r²SCAN+rVV10 gives OH-terminated α-cristobalite SiO2(101) (4.9 single Si-OH per nm²) after uptake of 4.9 HF per nm² (in-plane supercell area: 1.63 nm2) (remark: from a provisional projection) a mean F-Si ICOHP (added F bonded to 1 Si) of -9.08 eV and a mean F-Si bond order ICOBI (added F bonded to 1 Si) of 0.67.